crystal  case  functional  remark  shortest bond from adsorbate C to surface W [Å]
MgCp2 adsorbed on W(110), with half a layer of O in threefold hollows (2×1)  coverage 0.88 per nm², intact  rev-vdW-DF2  partly dissociated, with a bond stretched by over 18%  2.39